{"compound": "Sr2AlUO6", "space_group": "Fm-3m", "method": "r²SCAN+U", "2p orbital population per O atom (occupied states)": 4.9, "occupied O 2p band center relative to the valence band maximum [eV]": -3.11}
{"compound": "YbGeBr4", "space_group": "P2/m", "method": "r²SCAN+rVV10", "4p orbital population per Ge atom (occupied states)": 1.4, "occupied Ge 4p band center relative to the valence band maximum [eV]": -6.00, "4p orbital population per Br atom (occupied states)": 5.3, "occupied Br 4p band center relative to the valence band maximum [eV]": -5.07}
{"compound": "La2Ni3AgGa4", "space_group": "P-4m2", "method": "r2SCAN meta-GGA", "5d orbital population per La atom (occupied states)": 2.2, "E_F-referenced center of mass of the occupied La 5d partial DOS [eV]": -2.44, "4f orbital population per La atom (occupied states)": 0.2, "E_F-referenced center of mass of the occupied La 4f partial DOS [eV]": -1.56, "3d orbital population per Ni atom (occupied states)": 8.9, "E_F-referenced center of mass of the occupied Ni 3d partial DOS [eV]": -1.68}
{"compound": "sodium lead neptunium bromide Na2PbNpBr8", "space_group": "P2/m", "method": "r²SCAN+U", "4p orbital population per Br atom (occupied states)": 5.4, "occupied Br 4p band center relative to the valence band maximum [eV]": -2.01}